Computed values

Ga6P3Sb2As (1 0 0) (#5), thickness t = 18.4 Å by HSE06@PBE → calculated band gap 1.31 eV
Td-TaIrTe4 by PET-OMAD-S+D3(BJ) (machine-learned potential) → atomic volume 23.8 Å³/atom
Ge2SnSiO8 (#47) by PBEsol → total (electronic + ionic) dielectric constant 15.9
TaSi5C6 (#156), P substitutional on C (site 3 of 6), 1 out of 24 by PBE → substitution energy 1.50 eV
In4AlSb5 (Cm), (010) surface, 9.1 Å film by PBEsol → ionization energy 4.65 eV
B2 MgLa (1 1 0), thickness t = 16.8 Å by r2SCAN → work function φ 3.22 eV
Mg3Au (#194) by PBE → near-Fermi-level density of states (DOS, window half-width ≈ 0.2 eV) 0.311 states/eV per atom
Al3Ga2Sb5 (#5) by PBEsol → calculated band gap 0.84 eV